Ir9RhFe2 in P4/mmm, No. 123 / DFT (r2SCAN) / PDOS(E_F) of iron 3d orbitals per eV per atom of Fe: 0.52 / PDOS(E_F) of rhodium 4d orbitals per eV per atom of Rh: 1.00 / PDOS(E_F) of iridium 5d orbitals per eV per atom of Ir: 0.85
Cu2NiS3 in Cc / DFT (r2SCAN) / PDOS(E_F) of copper 3d orbitals per eV per atom of Cu: 0.47 / PDOS(E_F) of nickel 3d orbitals per eV per atom of Ni: 0.80 / PDOS(E_F) of sulfur 3p orbitals per eV per atom of S: 0.63
TiCr3Cu2Se8 in R-3m, No. 166 / DFT (r2SCAN) / PDOS(E_F) of copper 3d orbitals per eV per atom of Cu: 0.35 / PDOS(E_F) of chromium 3d orbitals per eV per atom of Cr: 0.20 / PDOS(E_F) of titanium 3d orbitals per eV per atom of Ti: 0.26 / PDOS(E_F) of selenium 4p orbitals per eV per atom of Se: 0.33
Rb4KHg3F12 in Im-3m / DFT (r2SCAN) / PDOS(E_F) of mercury 5d orbitals per eV per atom of Hg: 0.69 / PDOS(E_F) of fluorine 2p orbitals per eV per atom of F: 0.31
Co4MnCr in C2/m, No. 12 / DFT (r2SCAN) / PDOS(E_F) of chromium 3d orbitals per eV per atom of Cr: 0.48 / PDOS(E_F) of manganese 3d orbitals per eV per atom of Mn: 0.30 / PDOS(E_F) of cobalt 3d orbitals per eV per atom of Co: 0.54
NiLaSi3 in Cmmm, No. 65 / DFT (r2SCAN) / PDOS(E_F) of lanthanum 5d orbitals per eV per atom of La: 0.43 / PDOS(E_F) of lanthanum 4f orbitals per eV per atom of La: 0.056 / PDOS(E_F) of nickel 3d orbitals per eV per atom of Ni: 0.29 / PDOS(E_F) of silicon 3p orbitals per eV per atom of Si: 0.16
CaB4 in P4/mbm / DFT (r2SCAN) / PDOS(E_F) of calcium 3d orbitals per eV per atom of Ca: 0.19 / PDOS(E_F) of boron 2p orbitals per eV per atom of B: 0.11
Y8Sb3AsTe4 in R-3m, No. 166 / r²SCAN+rVV10 / PDOS(E_F) of tellurium 5p orbitals per eV per atom of Te: 0.085
AlAu4Ag5 in P-1, No. 2 / DFT (r2SCAN) / PDOS(E_F) of silver 4d orbitals per eV per atom of Ag: 0.045 / PDOS(E_F) of gold 5d orbitals per eV per atom of Au: 0.078 / PDOS(E_F) of aluminum 3p orbitals per eV per atom of Al: 0.49
GaRhNiLaAs in P4/nmm, No. 129 / DFT (r2SCAN) / PDOS(E_F) of arsenic 4s orbitals per eV per atom of As: 0.034 / PDOS(E_F) of arsenic 4p orbitals per eV per atom of As: 0.52
Al5InLa2 in Amm2, No. 38 / DFT (r2SCAN) / PDOS(E_F) of lanthanum 5d orbitals per eV per atom of La: 0.49 / PDOS(E_F) of lanthanum 4f orbitals per eV per atom of La: 0.071 / PDOS(E_F) of indium 5s orbitals per eV per atom of In: 0.020 / PDOS(E_F) of indium 5p orbitals per eV per atom of In: 0.22 / PDOS(E_F) of aluminum 3p orbitals per eV per atom of Al: 0.22
Al3PdY in P21/m, No. 11 / DFT (r2SCAN) / PDOS(E_F) of yttrium 4d orbitals per eV per atom of Y: 0.68 / PDOS(E_F) of palladium 4d orbitals per eV per atom of Pd: 0.14 / PDOS(E_F) of aluminum 3p orbitals per eV per atom of Al: 0.25